First-principles data

Within r²SCAN+U+rVV10, LiBa3RuMoO9 (space group P-3m1, no. 164) is found to have a largest local moment of 1.36 Bohr magnetons, a Js of 0.00 T and an energetic preference for ferromagnetism over the lowest-lying alternative ordering of -48 meV per magnetic atom.
Ca2ScSbO6 (space group P21/c, no. 14) was studied in r²SCAN, where its shear elastic modulus equals 95 GPa and its modulus of elasticity equals 239 GPa.